First-principles data

With r²SCAN+rVV10, we obtain for the reaction MoF6 → MoF5* + F* on Ru(0001) with 1 ML of H in fcc hollow sites (in-plane cell area 1.01 nm²) (remark: the saddle may be that of another motion) a d_TS(Mo–F) of the bond cleaved in the reaction of 3.79 angstrom, a lower bound on the magnitude of the imaginary vibrational frequency at the transition state of 20 cm⁻¹ and a zero-point energy of the transition state less that of the separated reactants of -0.03 eV.